Relaxed structures from a DFT study of Ge on P's site at the In core of the 30° Shockley partial in InP (F-43m)

They can include metastable forms and reference structures, such as a clean host or a free molecule. Learned potentials proposed many of the starting structures, and made any amorphous part.

The defect in the dipole's cell (GeIn288P287, charge +3), relaxed in r2SCAN:
576
Lattice="22.3452 -20.4671 0.9988 21.172 20.4671 -0.9253 0 0 16.707" pbc="T T T"
P 13.005 9.775 -0.395
In 15.432 10.621 -0.28
In 29.908 10.647 -0.338
P 15.458 13.188 -0.273
P 17.896 6.387 -0.219
P 25.143 6.378 -0.171
In 20.31 7.231 -0.178
In 27.537 7.245 -0.225
P 20.282 9.786 -0.208
P 27.511 9.79 -0.247
In 22.693 10.634 -0.199
P 22.695 13.189 -0.175
In 17.881 14.044 -0.192
In 25.1 14.041 -0.204
P 22.81 2.969 -0.08
In 17.969 3.837 -0.14
In 25.202 3.828 -0.093
P 17.943 16.61 -0.116
P 25.125 16.594 -0.131
In 20.374 17.473 -0.086
In 15.863 0.443 0.045
P 13.525 -0.477 0.142
P 27.786 -0.456 0.091
P 20.553 -0.427 0.061
In 22.955 0.418 0.062
In 30.133 0.467 0.09
P 18.301 -3.822 0.21
P 25.575 -3.843 0.227
In 20.707 -2.978 0.184
In 13.55 -3.029 0.292
In 27.99 -3.013 0.284
P 30.504 -7.268 0.411
P 32.939 -3.827 0.418
In 11.175 -6.556 0.478
In 32.922 -6.406 0.509
P 11.226 -4.045 0.489
P 8.739 -7.283 0.616
In 6.343 -3.005 0.728
In 35.388 -3.043 0.764
P 6.386 -0.444 0.86
Ge 35.646 -0.468 0.98
In 4.052 0.468 0.972
P 42.911 -0.432 1.063
In 40.512 0.429 1.113
P 4.405 3 1.229
In 6.859 3.825 1.298
P 6.919 6.381 1.42
In 35.983 3.941 1.457
P 35.982 6.476 1.532
P 9.972 -0.634 1.626
In 33.496 0.71 1.568
In 9.358 7.186 1.624
P 11.894 2.919 1.72
P 33.549 3.2 1.75
In 31.139 7.312 1.74
P 31.134 9.847 1.743
In 11.792 10.638 1.677
P 14.246 6.377 1.772
P 16.653 9.783 1.819
In 26.305 10.638 1.849
In 14.304 3.821 1.853
In 28.786 3.866 1.931
P 21.525 6.38 1.919
P 28.76 6.411 1.86
In 16.668 7.224 1.858
In 23.93 7.231 1.915
P 23.902 9.784 1.888
In 19.07 10.633 1.877
P 19.087 13.194 1.896
P 26.302 13.19 1.871
In 21.503 14.047 1.92
P 19.188 2.977 1.971
P 26.418 2.97 2.003
In 21.594 3.827 1.997
P 21.558 16.605 1.995
In 23.973 17.47 1.981
In 12.243 0.409 2.144
In 21.942 -16.614 2.221
P 16.957 -0.422 2.195
P 24.185 -0.442 2.16
P 31.36 -0.415 2.22
In 19.358 0.43 2.155
In 26.57 0.421 2.163
P 19.526 -17.478 2.255
P 22.007 -14.057 2.319
In 24.426 -13.21 2.333
In 21.997 -6.387 2.346
P 21.932 -3.833 2.278
In 17.106 -2.973 2.304
In 24.34 -2.996 2.298
In 17.223 -13.159 2.374
P 17.207 -10.614 2.414
P 24.445 -10.65 2.371
In 19.62 -9.776 2.368
In 26.866 -9.813 2.423
P 19.586 -7.225 2.357
P 26.856 -7.248 2.4
In 14.755 -6.39 2.443
P 14.712 -3.838 2.407
P 29.245 -3.839 2.397
In 31.667 -2.986 2.448
In 29.277 -6.413 2.48
In 9.959 -3.097 2.47
P 31.723 -10.704 2.573
In 12.375 -9.794 2.56
P 12.357 -7.252 2.603
P 34.159 -7.25 2.619
In 7.531 -6.432 2.712
In 36.597 -6.434 2.814
P 7.557 -3.883 2.767
In 7.817 0.428 2.793
P 36.641 -3.871 2.866
In 39.074 -2.999 2.97
P 2.958 -0.438 3.076
In 0.572 0.437 3.115
In 36.875 0.504 3.137
P 39.254 -0.431 3.175
P 8.134 2.925 3.371
P 37.113 3.032 3.532
In 34.784 7.297 3.642
In 10.593 3.716 3.747
P 10.584 6.299 3.734
In 32.314 3.991 3.841
P 32.36 6.509 3.821
In 13.001 7.197 3.844
P 13.007 9.772 3.783
In 29.92 10.674 3.84
P 27.523 9.804 3.93
In 15.432 10.616 3.9
P 15.46 13.182 3.909
P 15.53 2.97 3.979
P 29.991 3.016 4.034
In 17.954 3.818 4.042
P 17.889 6.375 3.96
P 25.15 6.385 4.005
In 20.304 7.227 4
In 27.542 7.256 3.951
P 20.284 9.785 3.968
In 22.696 10.639 3.978
P 22.711 13.197 4
In 17.88 14.039 3.983
In 25.12 14.058 3.972
P 25.184 16.617 4.043
P 22.818 2.972 4.096
In 25.208 3.835 4.083
P 17.936 16.604 4.052
In 20.363 17.463 4.09
P 20.594 -0.434 4.234
In 15.667 0.427 4.245
In 22.983 0.423 4.239
P 23.129 -17.474 4.305
In 25.554 -16.614 4.323
P 27.772 -0.454 4.282
In 30.114 0.481 4.261
In 18.355 -16.589 4.353
P 25.627 -14.058 4.425
In 20.814 -13.189 4.412
P 23.21 -7.236 4.442
In 18.381 -6.384 4.449
P 18.322 -3.832 4.386
P 25.57 -3.844 4.404
In 20.723 -2.985 4.361
P 13.226 -0.431 4.369
P 18.399 -14.037 4.45
In 28.053 -13.219 4.499
P 28.086 -10.655 4.522
P 20.817 -10.634 4.455
In 16.007 -9.779 4.515
In 23.234 -9.794 4.456
P 15.977 -7.234 4.513
In 25.627 -6.406 4.476
In 13.477 -2.979 4.473
In 27.985 -3.011 4.457
P 13.603 -10.638 4.611
In 30.514 -9.823 4.639
P 30.523 -7.243 4.586
P 32.969 -3.767 4.584
In 32.944 -6.368 4.677
In 11.112 -6.343 4.665
P 11.057 -3.758 4.682
P 8.732 -7.247 4.794
In 6.43 -2.999 4.897
In 35.428 -3.01 4.945
P 6.725 -0.44 4.986
In 4.279 0.427 5.116
P 42.859 -0.441 5.241
P 35.708 -0.431 5.274
In 40.479 0.44 5.269
P 4.442 2.98 5.395
In 6.884 3.811 5.455
In 35.992 3.959 5.636
P 6.931 6.374 5.583
P 35.98 6.485 5.725
In 33.56 0.673 5.829
In 9.364 7.192 5.791
In 11.795 10.648 5.849
P 11.844 2.885 5.927
P 33.573 3.161 5.906
In 31.135 7.317 5.918
P 31.132 9.85 5.919
In 14.276 3.79 6.042
P 14.233 6.354 5.954
P 28.756 6.416 6.04
In 16.658 7.21 6.035
P 16.651 9.772 5.996
In 26.303 10.634 6.025
P 19.194 2.976 6.144
In 28.777 3.873 6.115
P 21.527 6.38 6.094
In 23.931 7.23 6.09
P 23.901 9.782 6.064
In 19.069 10.629 6.052
P 19.09 13.191 6.07
P 26.296 13.183 6.053
In 21.506 14.046 6.092
In 23.979 17.48 6.139
P 26.413 2.971 6.185
In 21.598 3.827 6.171
P 21.565 16.606 6.162
P 16.976 -0.432 6.293
In 19.369 0.428 6.292
P 19.519 -17.475 6.428
In 21.936 -16.608 6.398
P 24.178 -0.442 6.352
P 31.397 -0.43 6.371
In 26.562 0.423 6.352
P 22.002 -14.052 6.495
In 24.42 -13.199 6.51
P 24.444 -10.641 6.547
In 19.62 -9.777 6.549
P 19.585 -7.225 6.542
In 21.997 -6.388 6.528
P 14.712 -3.847 6.533
P 21.932 -3.833 6.464
In 17.104 -2.981 6.46
In 24.341 -2.996 6.479
In 17.226 -13.16 6.553
P 17.206 -10.615 6.6
In 26.867 -9.809 6.602
P 26.86 -7.244 6.576
In 14.759 -6.397 6.599
P 29.248 -3.838 6.57
In 31.673 -3.006 6.63
In 12.107 0.403 6.565
P 31.727 -10.697 6.745
In 12.375 -9.801 6.69
P 12.359 -7.261 6.691
In 29.282 -6.412 6.656
P 34.16 -7.235 6.792
In 7.525 -6.446 6.904
In 9.926 -3.096 6.911
In 36.596 -6.421 6.983
P 7.527 -3.901 6.989
P 36.647 -3.845 7.046
In 39.096 -3.013 7.15
P 2.983 -0.424 7.168
In 0.587 0.439 7.237
In 7.68 0.446 7.217
P 39.296 -0.448 7.361
In 36.951 0.487 7.377
P 8.091 2.963 7.571
P 9.932 -0.625 7.735
P 37.113 3.021 7.701
In 34.774 7.333 7.824
In 10.562 3.738 7.942
P 10.576 6.317 7.911
In 32.328 3.973 8.009
P 32.365 6.495 7.989
In 12.998 7.204 8.018
P 13.007 9.78 7.956
In 29.907 10.648 8.023
P 17.897 6.385 8.134
In 27.534 7.247 8.133
P 20.283 9.785 8.144
P 27.51 9.792 8.11
In 15.433 10.624 8.072
P 15.462 13.195 8.078
In 25.102 14.041 8.149
P 15.559 2.974 8.152
P 30.001 3.011 8.205
In 17.97 3.835 8.214
P 25.142 6.38 8.185
In 20.311 7.231 8.175
In 22.694 10.633 8.154
P 22.697 13.188 8.177
In 17.889 14.039 8.16
P 17.955 16.605 8.234
P 25.126 16.594 8.221
P 22.809 2.969 8.276
In 25.2 3.83 8.265
In 20.386 17.47 8.266
P 27.799 -0.453 8.45
P 20.552 -0.427 8.418
In 15.863 0.443 8.399
In 22.954 0.419 8.422
In 30.145 0.478 8.433
P 23.136 -17.475 8.471
In 18.361 -16.594 8.532
In 25.564 -16.615 8.481
In 20.706 -2.979 8.538
P 13.525 -0.477 8.496
P 25.63 -14.059 8.59
P 18.399 -14.043 8.628
In 20.814 -13.192 8.592
P 20.82 -10.637 8.632
In 23.236 -9.795 8.635
P 23.216 -7.237 8.619
In 18.368 -6.377 8.627
P 18.3 -3.823 8.564
P 25.578 -3.842 8.581
In 13.549 -3.029 8.645
In 27.993 -3.012 8.636
In 28.061 -13.231 8.666
P 28.088 -10.664 8.697
In 15.993 -9.769 8.692
P 15.958 -7.22 8.694
In 25.632 -6.403 8.654
P 13.576 -10.595 8.79
In 30.514 -9.828 8.816
P 30.522 -7.247 8.764
In 11.175 -6.556 8.832
P 11.226 -4.044 8.843
P 32.966 -3.777 8.768
In 32.943 -6.378 8.859
P 8.738 -7.282 8.973
In 6.344 -3.004 9.081
In 35.421 -3.022 9.132
P 6.389 -0.443 9.211
In 4.057 0.47 9.321
P 35.683 -0.439 9.427
P 42.922 -0.434 9.411
In 40.532 0.437 9.455
P 4.408 3.002 9.581
In 6.862 3.828 9.65
In 35.994 3.956 9.811
P 6.921 6.384 9.773
P 35.981 6.482 9.886
P 9.972 -0.634 9.979
In 33.551 0.679 10.024
In 9.36 7.19 9.976
In 11.795 10.643 10.029
P 11.894 2.919 10.072
P 33.575 3.163 10.088
P 14.246 6.377 10.124
In 31.143 7.298 10.096
P 31.135 9.835 10.098
In 14.304 3.821 10.205
P 28.76 6.409 10.216
In 16.669 7.222 10.209
P 16.655 9.781 10.168
P 23.9 9.786 10.243
In 19.072 10.631 10.23
In 26.303 10.64 10.205
P 19.09 13.192 10.25
P 26.301 13.191 10.226
P 19.187 2.977 10.326
In 28.788 3.866 10.294
P 21.523 6.381 10.273
In 23.928 7.233 10.27
In 21.506 14.045 10.273
P 21.562 16.603 10.35
In 23.976 17.47 10.334
P 26.422 2.969 10.359
In 21.592 3.828 10.352
P 16.956 -0.423 10.549
P 24.194 -0.441 10.516
In 12.243 0.41 10.498
In 19.356 0.43 10.51
In 26.583 0.421 10.523
P 19.529 -17.476 10.606
In 21.948 -16.611 10.571
P 21.933 -3.832 10.631
P 31.398 -0.439 10.553
P 22.007 -14.055 10.671
In 17.227 -13.16 10.727
In 24.427 -13.208 10.685
P 24.446 -10.648 10.724
In 19.62 -9.777 10.721
P 19.586 -7.226 10.71
In 21.998 -6.387 10.699
In 17.105 -2.974 10.657
In 24.342 -2.994 10.652
P 17.207 -10.616 10.767
In 26.868 -9.812 10.776
P 26.86 -7.247 10.753
In 14.754 -6.391 10.796
In 29.282 -6.415 10.835
P 14.711 -3.839 10.76
P 29.249 -3.84 10.75
In 9.959 -3.097 10.824
In 31.676 -3.015 10.819
P 31.725 -10.699 10.925
In 12.373 -9.794 10.914
P 12.356 -7.253 10.957
P 34.161 -7.24 10.972
In 7.53 -6.429 11.066
P 7.556 -3.881 11.121
In 7.817 0.428 11.147
In 36.597 -6.425 11.159
P 36.65 -3.848 11.223
In 39.097 -3.011 11.324
P 2.969 -0.439 11.425
P 39.297 -0.443 11.519
In 0.587 0.44 11.462
In 36.949 0.496 11.534
P 8.134 2.925 11.724
P 37.114 3.029 11.877
In 34.782 7.299 11.999
In 10.592 3.715 12.1
P 10.584 6.299 12.086
P 13.006 9.77 12.134
In 32.337 3.949 12.21
P 32.37 6.474 12.169
In 13.001 7.196 12.195
In 15.432 10.613 12.246
In 29.92 10.673 12.191
P 15.461 13.178 12.249
P 15.529 2.97 12.332
P 17.888 6.375 12.313
In 27.541 7.256 12.306
P 20.283 9.786 12.323
P 27.522 9.804 12.284
In 22.694 10.64 12.333
In 17.881 14.036 12.336
In 25.118 14.059 12.327
P 22.818 2.972 12.449
P 30.004 3.001 12.387
In 17.953 3.819 12.396
In 25.208 3.835 12.437
P 25.148 6.386 12.358
In 20.303 7.228 12.354
P 22.709 13.198 12.356
P 17.938 16.6 12.413
P 25.183 16.619 12.399
In 20.366 17.461 12.444
P 27.807 -0.453 12.63
P 20.595 -0.433 12.587
In 15.665 0.427 12.598
In 22.984 0.424 12.591
In 30.164 0.47 12.629
P 23.133 -17.472 12.656
In 18.363 -16.59 12.708
In 25.557 -16.613 12.675
P 18.322 -3.833 12.739
In 20.723 -2.985 12.714
P 13.225 -0.431 12.723
P 25.628 -14.057 12.777
P 18.398 -14.038 12.805
In 20.815 -13.19 12.767
P 20.817 -10.634 12.808
In 23.234 -9.794 12.809
P 23.211 -7.236 12.795
In 18.381 -6.384 12.802
In 25.629 -6.405 12.829
P 25.573 -3.843 12.756
In 13.477 -2.979 12.826
In 27.988 -3.012 12.814
In 28.054 -13.219 12.852
P 28.086 -10.656 12.876
In 16.006 -9.781 12.868
P 15.976 -7.235 12.866
P 30.524 -7.245 12.942
P 13.601 -10.637 12.963
In 30.514 -9.825 12.995
In 32.946 -6.376 13.04
In 11.111 -6.343 13.019
P 11.057 -3.758 13.035
P 32.975 -3.775 12.951
P 8.732 -7.248 13.147
In 6.429 -2.997 13.252
In 35.435 -3.015 13.318
P 6.725 -0.439 13.34
In 4.279 0.426 13.472
P 35.725 -0.439 13.58
P 42.885 -0.445 13.585
In 40.516 0.445 13.625
P 4.44 2.979 13.749
In 6.882 3.809 13.808
P 6.929 6.371 13.936
In 35.996 3.963 14.001
P 35.982 6.49 14.075
In 9.362 7.186 14.144
In 11.792 10.638 14.203
P 11.843 2.885 14.28
P 33.585 3.149 14.289
P 14.232 6.354 14.307
In 31.137 7.311 14.259
P 16.648 9.774 14.347
P 31.133 9.845 14.264
In 33.627 0.653 14.363
In 14.275 3.79 14.395
P 21.525 6.38 14.448
P 28.758 6.409 14.389
In 16.657 7.212 14.387
In 23.93 7.231 14.444
P 23.899 9.783 14.418
In 19.066 10.63 14.407
In 26.302 10.634 14.378
P 19.086 13.192 14.426
P 26.296 13.183 14.407
In 21.503 14.047 14.447
P 19.192 2.977 14.497
P 26.418 2.969 14.534
In 21.597 3.828 14.524
In 28.786 3.865 14.47
P 21.562 16.607 14.521
In 23.975 17.48 14.495
P 16.975 -0.432 14.646
In 19.369 0.429 14.645
P 24.184 -0.442 14.699
P 31.415 -0.44 14.748
In 26.571 0.421 14.694
P 19.527 -17.47 14.782
In 21.942 -16.605 14.75
P 22.005 -14.05 14.848
P 21.933 -3.832 14.816
In 17.104 -2.981 14.813
In 24.342 -2.995 14.831
In 17.228 -13.157 14.909
In 24.422 -13.199 14.863
P 24.443 -10.642 14.9
In 19.621 -9.775 14.902
P 19.585 -7.224 14.895
P 26.856 -7.247 14.929
In 21.998 -6.387 14.88
P 14.712 -3.848 14.886
P 29.243 -3.842 14.924
In 12.106 0.403 14.918
P 17.207 -10.613 14.953
In 12.374 -9.801 15.044
In 26.866 -9.811 14.956
P 12.359 -7.261 15.044
In 14.759 -6.398 14.952
In 29.278 -6.417 15.011
In 31.671 -3.022 15.001
P 31.724 -10.704 15.099
P 34.157 -7.251 15.15
In 7.525 -6.445 15.257
In 36.597 -6.443 15.328
P 7.526 -3.901 15.342
In 9.925 -3.096 15.265
P 36.645 -3.884 15.399
In 39.08 -3.011 15.505
P 2.981 -0.425 15.524
In 0.584 0.437 15.598
In 7.678 0.445 15.573
P 39.334 -0.449 15.69
In 36.996 0.5 15.71
P 8.089 2.962 15.926
P 37.14 3.043 16.046
P 9.931 -0.625 16.09
In 34.776 7.333 16.18
In 10.561 3.736 16.297
P 10.574 6.314 16.266
P 32.36 6.515 16.337
In 32.33 3.997 16.377
In 12.996 7.201 16.373
P 15.559 2.975 16.506
P 30.006 3.007 16.557
P 23.133 -17.476 16.827
In 25.561 -16.619 16.836
In 18.371 -16.576 16.888
P 25.626 -14.063 16.944
In 20.822 -13.184 16.947
P 18.409 -14.028 16.983
In 28.056 -13.239 17.02
P 20.824 -10.631 16.986
In 15.994 -9.767 17.047
In 23.239 -9.792 16.989
P 15.959 -7.218 17.047
P 23.215 -7.236 16.973
In 18.369 -6.376 16.981
In 25.631 -6.404 17.007
P 28.079 -10.673 17.05
P 13.578 -10.594 17.143
In 30.505 -9.843 17.171
